Computed values

formula; symmetry; case; method; remark; result
intermetallic TaPd2; No. 63; ε_biax = -0.8% in the (001) plane; PBEsol+DMFT; -; "largest screened d-shell local moment in the paramagnetic phase 0.000 μB; largest unscreened (instantaneous) d-shell local moment 0.816 μB; quasiparticle mass enhancement 1.011"
zinc-blende BeS; F-43m; -1% uniaxial strain along [001]; GGA-PBEsol; -; "energy relative to the unstrained structure 0.588 meV/atom; stress along the uniaxial loading direction (positive for tension) -1.201 GPa"
Ca2Zn2OSe2F2; I4/mmm; -; HSE06+BSE; -; "exciton binding energy (lowest direct state) 0.539 eV; n(589 nm) with excitonic effects 2.419"
lanthanum gold cadmium germanide LaAuCdGe2; No. 119; -; GGA-PBEsol; without LO-TO splitting; highest phonon wavenumber at q = 0 (without LO–TO splitting) 240 cm^-1
intermetallic LaPtCu2; No. 160; -; r2SCAN meta-GGA; -; "density 9.832 g/cc; average nearest-neighbor distance ⟨dNN⟩ 2.620 Å; unit-cell edge length a 4.266 Å; unit-cell parameter c 14.82 Å; average nearest-neighbor distance at the 10-coordinate Pt site 2.805 Å"
δ-AuSn; No. 194; uniaxial strain ε = +1% along [0001]; GAM; without LO-TO splitting; highest phonon wavenumber at q = 0 (without LO–TO splitting) 116 cm^-1
HfMo5; P4/mmm; -; r2SCAN meta-GGA; -; "density 11.10 g/cc; average nearest-neighbor distance ⟨dNN⟩ 2.743 Å; unit-cell edge length a 3.181 Å; unit-cell parameter c 9.733 Å; average nearest-neighbor distance at the 14-coordinate Hf site 3.013 Å"
intermetallic Sc2Mn3Ir; No. 166; -; GGA-PBEsol; -; mean atomic volume 14 Å3/atom